Computed values

At the PET-OMat-S (machine-learned potential) level, In2AlSb3 (space group I-4m2) (+1% (001) biaxial strain) shows a lowest optical phonon at the zone centre (negative if imaginary) of 39.69 cm⁻¹.
At the DFT-PBEsol level, ordered Cd0.25Zn0.25Hg0.5Te (space group P-42m) ([001] axis strained uniaxially by +2%) shows an energy relative to the unstrained cell of 1.066 meV/atom and a uniaxial stress, positive in tension of 0.567 GPa.
According to EAM (force field), CoNi2Cu2 (space group R-3m) (-0.5% (0001) biaxial strain) has an energy relative to the unstrained cell of 0.596 meV/atom and a mean in-plane stress, positive in tension of -1.701 GPa.
According to DFT (r2SCAN), La2FeSiO6 (space group P-1) (remark: not the ground state) has a net moment of 0.40 μB per atom.